Simulation summary

Task: estimate the r²SCAN result for the Pb(Cu) defect in Cu2CdGeS3Te (space group Cm) (1 in 8).
Answer: substitutional energy 1.20 eV

Q: What does HISS give for RuPt2CuAl2 (space group P-4m2)?
A: The mean density of states in a window of roughly ±0.4 eV centred on E_F is 0.300 states/eV per atom.

Q: What does HSE give for Al5Ga3Ge4O20 (space group P1) (remark: doubtful)?
A: The onset energy of strong light absorption (abs. coeff. 10/μm) is 6.593 eV.

Task: estimate the WC result for VPt (110) (space group P4/mmm) (9.4 Å film).
Answer: work function φ 4.75 eV

Q: What does HSE give for the Pd(Ga) defect in wurtzite gallium phosphide (space group P63mc) (1 in 18) (remark: doubtful)?
A: The total spin moment per cell is 0.250 μB and the largest atomic spin magnetic moment is 0.067 μB.

Q: What does TM give for the Rh(Cu) defect in stannite Cu2HgSnSe4 (space group I-42m) (1 in 8) (remark: doubtful: the moment doesn't fit the electron count, so bands are partly filled on this k-mesh)?
A: The total spin moment per cell is 0.957 μB and the largest atomic spin magnetic moment is 0.470 μB.

Q: What does optPBE-vdW give for the Pd(Co) defect in Mn2CoB2 (space group Cmmm) (1 in 6)?
A: The mean density of states in a window of roughly ±0.4 eV centred on E_F is 0.695 states/eV per atom, the spin polarisation in the vicinity of the Fermi level is -13.94 %, the total spin moment per cell is 33.19 μB and the largest atomic spin magnetic moment is 2.290 μB.

Task: estimate the r²SCAN result for Sb substituting for Ge in Mg8SiGe3 (space group Pm-3m) (1 in 6).
Answer: calculated widest band gap in the vicinity of the Fermi level 0.318 eV and calculated occupied-unoccupied gap 0.000 eV

Q: What does r²SCAN+SOC give for the La(Sr) defect (site 1 of 2) in Sr2IrZn (space group R3m) (1 in 14) (remark: doubtful: it includes the strain energy of another functional's geometry)?
A: The substitutional energy is -0.49 eV.

Task: estimate the r²SCAN result for Fe6Co (0001) (space group R-3m) (11.3 Å film).
Answer: calculated band-gap energy 0.00 eV

Task: estimate the r²SCAN+D3(BJ)-ATM result for the Mg(In) defect (site 3 of 3) in In3N2P (space group Cmc21) (1 in 12).
Answer: mean density of states in a window of roughly ±0.4 eV centred on E_F 0.101 states/eV per atom

Task: estimate the HSE result for Cu2SiTe3 (100) (space group Imm2) (8.4 Å film) (remark: doubtful: it includes the strain energy of another functional's geometry).
Answer: specific surface energy 0.28 J/m^2

Q: What does optB88-vdW give for the (100) surface of BaMg2AgGa (space group I4mm) (7.0 Å film)?
A: The work function φ is 3.32 eV.

Q: What does r²SCAN give for the Ru(In) defect in yttrium indium oxide (space group P63cm) (1 in 6)?
A: The total spin moment per cell is 3 μB.

Task: estimate the PET-MAD-S 1.6 (machine-learned potential) result for YRhBi2 (space group P4/nmm).
Answer: bulk modulus B_0 65 GPa

Task: estimate the evGW0@r²SCAN result for Pb2Sn2Te3Se (space group Cm).
Answer: calculated band-gap energy 0.54 eV

Q: What does r²SCAN give for the (10-10) surface of PdWP2 (space group P63/mmc) (11.8 Å film)?
A: The work function φ is 4.86 eV.

Q: What does MACE-MPA-0+D3(BJ) (machine-learned potential) give for the Sr(Ba) defect in BaH5O3Cl (space group P4/nmm) (1 in 4)?
A: The substitutional energy is 0.18 eV.

Q: What does GGA-PBEsol give for the (100) surface of CeRuSi3 (space group I4mm) (6.2 Å film)?
A: The specific surface energy is 1.62 J/m^2.

Q: What does PET-OMAD-S (machine-learned potential) give for the Sb(Sn) defect (site 1 of 4) in ordered Sn0.4Si0.6 (space group Cm) (1 in 12)?
A: The substitutional energy is 0.46 eV.

Task: estimate the GGA-PBEsol result for Li3BrI2 (space group Imm2).
Answer: mean atomic volume 29.2 Å3/atom

Q: What does r²SCAN give for the V(Co)^× defect (site 7 of 7) in PdCo7Si2Ge2 (space group Pm) (24-atom cell)?
A: The mean density of states in a window of roughly ±0.4 eV centred on E_F is 0.548 states/eV per atom, the spin polarisation in the vicinity of the Fermi level is -32.88 %, the total spin moment per cell is 10.76 μB and the largest atomic spin magnetic moment is 1.779 μB.

Q: What does rev-vdW-DF2 give for the Te(S)^× defect (site 2 of 2) in Mo2S2SeTe (space group P3m1) (24-atom cell, from the pure elements)?
A: The formation enthalpy is 1.28 eV.

Q: What does GGA-PBEsol give for CsCl-type LaAg (110) (space group Pm-3m) (8.0 Å film)?
A: The work function φ is 3.01 eV.